DFT results

LAK gives a two-dimensional structure of ClCrS (remark: doubtful) an E_vac − E_CBM of 4.88 eV. MS0 gives a two-dimensional structure of Ga2Mg2S5 (bilayer, parallel stacking, S over S) an E_vac − E_CBM of 3.75 eV. rev-vdW-DF2 predicts that a two-dimensional structure of Sc2Se3 has an E_vac − E_CBM of 5.06 eV. r2SCAN+D3(BJ) gives a sheet of SrH2S2 an E_vac − E_CBM of 0.95 eV. HSE06+D3 predicts that a two-dimensional structure of Bi2Po2S (two monolayers in the same orientation, polonium above bismuth) has an E_vac − E_CBM of 4.29 eV. TASK predicts that a sheet of Pb2Bi2S5 (two layers, turned 180°, S over S) has an E_vac − E_CBM of 4.58 eV. DFT (LDA) gives a two-dimensional structure of BrLuO (two monolayers stacked with a 180° twist, bromine above oxygen) an E_vac − E_CBM of 3.66 eV. rev-vdW-DF2 gives a two-dimensional structure of GaSe (bilayer, parallel stacking, Se over Se) an E_vac − E_CBM of 4.40 eV. SCAN+rVV10 gives a two-dimensional structure of At2Pb (double layer, interlayer rotation 180°, At–At eclipsed across the interface) an E_vac − E_CBM of 3.91 eV. r2SCAN+D3(BJ) gives a two-dimensional structure of HSe2V (bilayer, parallel stacking, Se over Se) an E_vac − E_CBM of 4.43 eV. PBEsol+D3 gives a two-dimensional structure of Br2Cd (two monolayers stacked with a 180° twist, bromine above cadmium) an E_vac − E_CBM of 4.35 eV. rVV10 gives a two-dimensional structure of BSe (double layer, interlayer rotation 180°, Se–Se eclipsed across the interface) an E_vac − E_CBM of 3.26 eV. DFT (LDA) predicts that a sheet of InGaSSe2 (remark: doubtful) has an E_vac − E_CBM of 4.56 eV. rVV10 predicts that a two-dimensional structure of As2STe2 (bilayer, parallel stacking, Te over Te) has an E_vac − E_CBM of 4.34 eV. HSE06+D3 predicts that a sheet of Te2Se (two layers, turned 180°, Te over Te) (remark: doubtful) has an E_vac − E_CBM of 5.29 eV. HSEsol gives a two-dimensional structure of ordered GeSe0.5Te0.5 (remark: doubtful) an E_vac − E_CBM of 3.27 eV. rVV10 gives a two-dimensional structure of HgSe2Sn (two monolayers in the same orientation, selenium above tin) (remark: doubtful) an E_vac − E_CBM of 4.54 eV. vdW-DF-cx gives a two-dimensional structure of FI2La (two monolayers in the same orientation, iodine above lanthanum) an E_vac − E_CBM of 3.88 eV. r2SCAN+D4 predicts that a two-dimensional structure of S2Si (double layer, interlayer rotation 180°, S–S eclipsed across the interface) has an E_vac − E_CBM of 5.01 eV. rVV10 gives a two-dimensional structure of ordered Ga0.5Al0.5Se0.5S0.5 (double layer, interlayer rotation 180°, Se–Se eclipsed across the interface) (remark: doubtful) an E_vac − E_CBM of 3.59 eV. DFT (LDA) predicts that a sheet of InGaSe2 (two layers, parallel, Se over Ga) (remark: doubtful) has an E_vac − E_CBM of 4.47 eV. rev-vdW-DF2 gives a two-dimensional structure of HfSSe (remark: doubtful) an E_vac − E_CBM of 5.14 eV. DFT (LDA) gives a sheet of GeP (two layers, turned 180°, P over Ge) (remark: doubtful) an E_vac − E_CBM of 5.02 eV. DFT-PBEsol gives a two-dimensional structure of ordered Sn0.5Ge0.5Te (remark: doubtful) an E_vac − E_CBM of 4.43 eV.